First-principles data

When La2NiO4 (I4/mmm) (+4.5% uniaxial strain along [001]) is calculated with r²SCAN (remark: not the ground state; doubtful), the density of electronic states g(E) within roughly 0.2 eV on either side of the Fermi level is 0.195 states/eV per atom and the spin polarisation of the electronic states near the Fermi level is -62.89 %.

When Ca2ZnO3 (P-3m1, no. 164) is calculated with PBEsol+D3(BJ), the calculated energy gap is 3.3 eV.

When SrAg4Ge3 (P4/mmm) (on the lattice of SrZn4Ge3) is calculated with r²SCAN, the average nearest-neighbor distance is 2.629 Å and the mean Ag-site bond distance (CN = 5) is 2.654 Å.

When K2NiF4-type Ba2ZrO4 is calculated with HSE06, the formation energy per atom is -3.3 eV/atom.

We ran SCAN+rVV10 on CsK2RhO2 (I4/mmm, no. 139) (+3% biaxial strain in the (001) plane, other dimensions held) and found that its calculated energy gap is 1.7 eV.

When MgCdHg2Se4 (P3m1, no. 156) (-3% biaxial strain in the (0001) plane) is calculated with r²SCAN, the ΔE vs. the undeformed cell is 13.72 meV/atom and the avg. in-plane stress (+ = tension) is -2.526 GPa.

When BaCuO6I (P-31m, no. 162) is calculated with r²SCAN, the crystallographic density Dx is 5.031 g cm⁻³, the average nearest-neighbor distance is 2.056 Å, the unit-cell edge length a is 5.382 Å and the lattice parameter c is 11.15 Å.

We ran PET-OMat-S+D3(BJ) (machine-learned potential) on C7H12Cl6N6O6 (C2) (remark: without LO-TO splitting) and found that its highest optical phonon frequency at Γ is 3686 1/cm.